Simulation summary

gaseous CuCp (name: (cyclopentadienyl)copper) was studied in ωB97X-D3(BJ), where its Cu–C interatomic distance (central atom to ligand) equals 2.192 Å.

gaseous Cu(dmp)2 (dmp: 3-dimethylaminopropyl) was studied in PBE0-D3(BJ), where its Cu-L bond length (L bound through C) equals 1.992 Å, its Cu-L bond length (L bound through N) equals 2.196 Å, its IAO charge on the central Cu equals 0.97 e and its Bader charge of the central Cu atom equals 0.78 e.

Within ωB97X-D3(BJ), the gas-phase ligand exchange CuI + Zn(C2H5)2 → Cu(C2H5) + Zn(C2H5)I is found to have a r_Cu–C (new bond in product 1) of 1.92 Å, a Mayer bond order (MBO) of the newly formed Cu–C bond in the first product of 1.09, a Hirshfeld partial charge on the Cu atom of the first product of 0.26 e, a new Zn–I bond length in the second product of 2.42 Å, a BO_Mayer(Zn–I) of the new bond in product 2 of 1.10 and a Zn Hirshfeld charge (product 2) of 0.45 e.

gaseous [CuEt]2 was studied in PBE0-D3(BJ), where its Cu-L bond length (L bound through C) equals 1.922 Å, its IAO charge on the central Cu equals 0.47 e, its Bader charge of the central Cu atom equals 0.34 e and its M–M distance, where M is the central atom equals 2.418 Å.

the gas-phase ligand exchange Cu(iPr-amd) + Al(CH3)3 → Cu(CH3) + Al(iPr-amd)(CH3)2 (iPr-amd: N,N'-diisopropylacetamidinate) was studied in ωB97X-D3(BJ), where its r_Cu–C (new bond in product 1) equals 1.91 Å, its Mayer bond order (MBO) of the newly formed Cu–C bond in the first product equals 1.11, its Hirshfeld partial charge on the Cu atom of the first product equals 0.27 e, its new Al–N bond length in the second product equals 1.94 Å, its BO_Mayer(Al–N) of the new bond in product 2 equals 1.30 and its Al Hirshfeld charge (product 2) equals 0.47 e.